First-principles data

amorphous ternary oxide containing indium and gallium in a mole ratio of 1 to 1, In atom (bonded to 4 O; to 5 O without the defect; 2.33 Å from the defect) at an O vacancy (charge 0; the missing O was bonded to 3 In and 1 Ga; nearest metals Ga at 1.6 Å, In at 2.1 Å, In at 2.3 Å, In at 2.6 Å and In at 3.2 Å); r2SCAN (remark: such values missed their lab check, which had only other elements; a learned potential made the glass); ¹¹⁵In nuclear quadrupole coupling constant (C_Q): 211 MHz; ηQ: 0.51
a-In–Ga–Zn–O with cation ratio In:Ga:Zn = 10:1:1, In atom (bonded to 6 O; to 5 O without the defect; 3.76 Å from the defect) at an O vacancy (charge +2; the missing O was bonded to 2 In and 2 Zn; nearest metals Zn at 2.2 Å, In at 2.3 Å, In at 2.5 Å, Zn at 2.5 Å and In at 3.4 Å); LAK on r2SCAN geometries (remark: such values missed their lab check, which had only other elements; a learned potential made the glass); ¹¹⁵In nuclear quadrupole coupling constant (C_Q): -263 MHz
amorphous ternary oxide containing indium and zinc in a mole ratio of 1 to 2, In atom (bonded to 5 O; to 6 O without the defect; 2.75 Å from the defect) at an O vacancy holding two H (charge 0; as two H on metals; the missing O was bonded to 2 In and 2 Zn; nearest metals In at 2.1 Å, Zn at 2.2 Å, Zn at 2.4 Å, In at 2.8 Å and Zn at 3.0 Å); HSE06 on r2SCAN geometries (remark: such values missed their lab check, which had only other elements; a learned potential made the glass; includes a lasting rearrangement of the glass); ¹¹⁵In nuclear quadrupole coupling constant (C_Q): 195 MHz
a-In–Ga–Zn–O with cation ratio In:Ga:Zn = 3:2:1, In atom (with a share of the trapped electrons; neighbours O at 2.14, 2.17, 2.21 and 2.37 Å; nearest metal Ga at 2.63 Å; 2.1 Å from the defect) at an O vacancy holding one H (charge -1; as H on metal; the missing O was bonded to 2 In, 1 Ga and 1 Zn; nearest metals Ga at 1.6 Å, In at 2.1 Å, In at 2.2 Å, Zn at 2.9 Å and Zn at 3.0 Å); LAK on r2SCAN geometries (remark: such values missed their lab check, which had only other elements; a learned potential made the glass; it may ionize in a larger cell; metals trap two of the electrons, and in HSE06 such forms are almost never as stable as charge +1); ¹¹⁵In nuclear quadrupole coupling constant (C_Q): -316 MHz; ηQ: 0.41
a-In–Ga–Zn–O with cation ratio In:Ga:Zn = 5:1:3, In atom (bonded to 6 O at 2.10 to 2.40 Å), undefected host, quenched structure no. 5; LAK on r2SCAN geometries (remark: such values missed their lab check, which had only other elements; a learned potential made the glass); ¹¹⁵In nuclear quadrupole coupling constant (C_Q): -84 MHz
amorphous ternary oxide containing indium and gallium in a mole ratio of 2 to 1, In atom (neighbours O at 2.06, 2.06, 2.07 and 2.17 Å; nearest metal Ga at 3.15 Å; 2.32 Å from the defect) at an O vacancy (charge +2; the missing O was bonded to 2 In and 1 Ga; nearest metals Ga at 2.0 Å, In at 2.3 Å, In at 2.6 Å, Ga at 2.9 Å and Ga at 3.7 Å); HSE06 on r2SCAN geometries (remark: such values missed their lab check, which had only other elements; a learned potential made the glass); ¹¹⁵In nuclear quadrupole coupling constant (C_Q): 229 MHz; ηQ: 0.35
a-In–Ga–Zn–O with cation ratio In:Ga:Zn = 1:1:4, In atom (bonded to 6 O; 3.90 Å from the defect) at interstitial H (charge -1; as H on metal; nearest metals Zn at 1.6 Å, Zn at 1.7 Å, Ga at 3.0 Å, Ga at 3.1 Å and Zn at 3.6 Å); r2SCAN (remark: such values missed their lab check, which had only other elements; a learned potential made the glass; usually not the lowest form at this charge; the sign means little, as η is near 1); ¹¹⁵In nuclear quadrupole coupling constant (C_Q): -227 MHz; ηQ: 0.98
amorphous In-Ga-Zn oxide (In:Ga:Zn = 1:3:2), In atom (with a share of the trapped electrons; neighbours O at 2.07, 2.19 and 2.20 Å; nearest metal Ga at 2.54 Å; 2.72 Å from the defect) at interstitial H (charge -1; as a hydroxyl; nearest metals Ga at 2.4 Å, Ga at 2.7 Å, Ga at 2.7 Å, In at 2.7 Å and In at 2.8 Å); LAK on r2SCAN geometries (remark: such values missed their lab check, which had only other elements; a learned potential made the glass; metals trap two of the electrons, and in HSE06 such forms are almost never as stable as charge +1); ¹¹⁵In nuclear quadrupole coupling constant (C_Q): -461 MHz; ηQ: 0.05
amorphous ternary oxide containing indium and zinc in a mole ratio of 2 to 1, In atom (bonded to 5 O; to 6 O without the defect; 2.45 Å from the defect) at an O vacancy holding two H (charge +2; as one H on metal and a hydroxyl; the missing O was bonded to 4 In; nearest metals In at 1.9 Å, In at 2.0 Å, In at 2.4 Å, In at 2.6 Å and In at 3.3 Å); r2SCAN (remark: such values missed their lab check, which had only other elements; a learned potential made the glass; includes a lasting rearrangement of the glass); ¹¹⁵In nuclear quadrupole coupling constant (C_Q): 271 MHz; ηQ: 0.41
amorphous ternary oxide containing indium and zinc in a mole ratio of 5 to 1, In atom (with a share of the trapped electrons; neighbours O at 2.12, 2.13, 2.23 and 2.34 Å; nearest metal In at 2.90 Å; 1.53 Å from the defect) at an O vacancy (charge 0; the missing O was bonded to 3 In; nearest metals In at 1.5 Å, In at 1.9 Å, In at 2.7 Å, In at 2.8 Å and Zn at 2.9 Å); LAK on r2SCAN geometries (remark: such values missed their lab check, which had only other elements; a learned potential made the glass; the sign means little, as η is near 1); ¹¹⁵In nuclear quadrupole coupling constant (C_Q): -153 MHz; ηQ: 0.80
amorphous In-Ga oxide (In:Ga = 1:2), In atom (bonded to 5 O; 3.48 Å from the defect) at interstitial H (charge -1; as H on metal; nearest metals Ga at 1.6 Å, Ga at 1.8 Å, Ga at 2.9 Å, Ga at 3.1 Å and In at 3.2 Å); r2SCAN (remark: such values missed their lab check, which had only other elements; a learned potential made the glass; usually not the lowest form at this charge; includes a lasting rearrangement of the glass); ¹¹⁵In nuclear quadrupole coupling constant (C_Q): 62 MHz; ηQ: 0.84
a-In–Ga–Zn–O with cation ratio In:Ga:Zn = 5:1:6, In atom (with a share of the trapped electrons; neighbours O at 2.06, 2.17, 2.35 and 2.48 Å; nearest metal In at 2.73 Å; 4.89 Å from the defect) at interstitial H (charge -1; as a hydroxyl; nearest metals Zn at 2.6 Å, In at 2.7 Å, Ga at 2.8 Å, Zn at 2.8 Å and In at 2.8 Å); LAK on r2SCAN geometries (remark: such values missed their lab check, which had only other elements; a learned potential made the glass; it may ionize in a larger cell; metals trap two of the electrons, and in HSE06 such forms are almost never as stable as charge +1); ¹¹⁵In nuclear quadrupole coupling constant (C_Q): -393 MHz; ηQ: 0.70
amorphous In-Ga-Zn oxide (In:Ga:Zn = 2:1:3), In atom (with a share of the trapped electrons; neighbours O at 2.06, 2.18 and 2.19 Å; nearest metal In at 2.74 Å; 4.54 Å from the defect) at interstitial H (charge -1; as a hydroxyl; nearest metals Zn at 2.4 Å, Zn at 2.5 Å, Ga at 2.5 Å, In at 2.8 Å and Ga at 3.0 Å); LAK on r2SCAN geometries (remark: such values missed their lab check, which had only other elements; a learned potential made the glass; metals trap two of the electrons, and in HSE06 such forms are almost never as stable as charge +1; includes a lasting rearrangement of the glass); ¹¹⁵In nuclear quadrupole coupling constant (C_Q): -342 MHz; ηQ: 0.87
a-In–Ga–Zn–O with cation ratio In:Ga:Zn = 2:3:1, In atom (bonded to 5 O; 2.47 Å from the defect) at an O vacancy (charge 0; the missing O was bonded to 2 Ga and 1 Zn; nearest metals Ga at 1.5 Å, Zn at 1.8 Å, In at 2.5 Å, Ga at 3.0 Å and Zn at 3.2 Å); HSE06 on r2SCAN geometries (remark: such values missed their lab check, which had only other elements; a learned potential made the glass; the sign means little, as η is near 1); ¹¹⁵In nuclear quadrupole coupling constant (C_Q): -328 MHz
a-In–Ga–Zn–O with cation ratio In:Ga:Zn = 2:1:2, In atom (bonded to 5 O at 2.05 to 2.36 Å), undefected host, quenched structure no. 5; r2SCAN with semicore states (remark: such values missed their lab check, which had only other elements; a learned potential made the glass); ¹¹⁵In nuclear quadrupole coupling constant (C_Q): 213 MHz
a-In–Ga–Zn–O with cation ratio In:Ga:Zn = 1:4:1, In atom (bonded to 5 O at 1.99 to 2.55 Å), undefected host, quenched structure no. 3; r2SCAN with semicore states (remark: such values missed their lab check, which had only other elements; a learned potential made the glass); ¹¹⁵In nuclear quadrupole coupling constant (C_Q): -380 MHz